Computed values

Formula & System & Method & Remark & Isotropic component of the aluminum-27 hyperfine interaction [MHz] & Axial part b of the aluminum-27 hyperfine interaction (A∥ = A$_{iso}$ + 2b) [MHz] \\
\hline
2H-AlN & Ca$_\text{Al}$, charge +1, spin 1, about Cs symmetry, nucleus: Al with 4 N at 1.85 to 1.94 Å, 1.94 Å from the atom with the most spin, mean of 2 alike & HSE06 & the isotropic part lacks core polarization & -11.2 & 0.48 \\
α-Al$_{2}$O$_{3}$ & Si$_\text{Al}$-O$_\text{i}$ complex, charge 0, spin 1/2, about C1 symmetry, nucleus: Al with 6 O at 1.83 to 2.03 Å, 1.85 Å from the atom with the most spin & DD-PBE0 on HSE06 geometries & this charge is never the stable one; the isotropic part lacks core polarization & -13.8 & 0.76 \\